Simulation summary

A La dopant on a Zr site in baddeleyite (ZrO2) (charge +1, spin 1, about C1 symmetry, nucleus: Zr with 7 O at 2.03 to 2.33 Å, 3.96 Å from the atom with the most spin) was studied in PBEsol on HSE06 geometries (remark: a lower, rearranged state exists; the isotropic part lacks core polarization), where its ⁹¹Zr anisotropic hyperfine coupling constant b (A∥ = a + 2b) equals -2.25 MHz.